According to r2SCAN, a P substitutional on Se (site 1 of 2) in Mo2S3Se in No. 160 (site fraction 1/6) (remark: doubtful: it includes the strain energy of another functional's geometry) has a substitutional energy of 1.4 eV.
At the PBEsol+D3(BJ) level, the (001) surface of SrH4N2 in I41/amd (13.6 Å film) shows a valence band maximum below the vacuum level of 4.0 eV.
According to TM, neutral antisite Mg on the Ru sublattice in Mg3Y4Ru2 in No. 10 (36-atom cell, chemical potentials of the pure elements) (remark: doubtful: it includes the strain energy of another functional's geometry) has an energy of formation of 0.6 eV.
According to r2SCAN, a Zn substitutional on Al (site 1 of 3) in TaRh4Al5 in No. 123 (site fraction 1/20) has a unit-cell edge length a of 2.956 Å, a c of 15.86 Å, an average distance from the dopant site to its 8 nearest neighbors of 2.587 Å and a ΔV/V (per-atom volumes) of -0.053 %.